* ScInCrWO8 (P3m1, #156): SCAN (remark: doubtful: it includes the strain energy of another functional's geometry) formation energy referenced to the P-3m1 phases of ScInW2O8 and ScInCr2O8 6.101 meV per atom